{"formula": "4H-silicon carbide", "case": "Mn dopant on a Si site, 4H polytype, charge -2, spin 5/2, on the hexagonal site of Si, about C3v symmetry, nucleus: C with 4 Si at 1.87 to 1.91 Å, 4.79 Å from the atom with the most spin, mean of 3 alike", "xc": "HSE06", "smallest-magnitude principal value of the ¹³C hyperfine tensor [MHz]": 0.98, "middle principal component of the carbon-13 HFC tensor (ordered by magnitude) [MHz]": 1.00, "principal ¹³C hyperfine coupling constant of largest magnitude [MHz]": 1.65, "core spin-polarisation contribution to the ¹³C Fermi contact term [MHz]": -0.03}